Calculated properties

| formula | space group | functional | bulk modulus [GPa] |
|---|---|---|---|
| B6 Co12 Pr1 | R-3m | r2SCAN | 212 |
| Au1 Ba3 Ir1 | P2_1/m | r2SCAN | 23 |